With r2SCAN, we obtain for WMn2Ni9 (space group No. 123) a maximum local moment m_max of 3.67 μ_B, a magnetic polarization J of 0.00 T, a magnitude of the spin polarisation P at the Fermi energy of 0.00 % and an energy of the lowest non-ferromagnetic order relative to the ferromagnetic state of -4 meV per magnetic atom.
Calculations on Ba3SnN (space group No. 123) with r2SCAN (remark: the magnetic order is undecided) yield a maximum local moment m_max of 0.33 μ_B, a magnetic polarization J of 0.06 T, a magnitude of the spin polarisation P at the Fermi energy of 69 % and an energy of the lowest non-ferromagnetic order relative to the ferromagnetic state of 0.0 meV per magnetic atom.
With PBE0, we obtain for FeAl31O48 (space group No. 146) (remark: the magnetic order is undecided) a maximum local moment m_max of 3.97 μ_B and a magnetic polarization J of 0.09 T.
With r²SCAN+rVV10, we obtain for NiIn24Si11S36 (space group No. 1) (remark: the magnetic order is undecided) a maximum local moment m_max of 1.28 μ_B, a magnetic polarization J of 0.01 T and an energy of the lowest non-ferromagnetic order relative to the ferromagnetic state of -1 meV per magnetic atom.